DFT results

compound	space group	system	method	result
hexagonal potassium antimonide	-	+2% (0001) biaxial strain, out-of-plane dimension fixed	SevenNet-l3i5 (machine-learned potential)	lowest zone-center optical phonon frequency (negative if imaginary) 29.96 cm^-1
SiGeO$_{4}$	P2$_{1}$	-3% isotropic strain within the (001) plane	HSE06	calculated lowest direct band-gap energy E$_{dir}$ 6.237 eV